compound & symmetry & theory & result \\
\hline
LaMg3N3 & R-3m & r²SCAN & density 4.20 g/cm³; energy above competing phases 86 meV/atom; cohesive energy 4.36 eV/atom \\
VInO3 & #221 & r²SCAN & density 6.39 g/cm³; energy above competing phases 355 meV/atom; cohesive energy 5.02 eV/atom; states at Fermi level 0.44 per eV per atom \\
SnRhLi & #194 & r²SCAN & density 7.73 g/cm³; energy above competing phases 30 meV/atom; cohesive energy 3.93 eV/atom; states at Fermi level 0.44 per eV per atom \\
Sn2La2O5 & #2 & r²SCAN+rVV10 & density 6.01 g/cm³; energy above competing phases 115 meV/atom; cohesive energy 5.98 eV/atom \\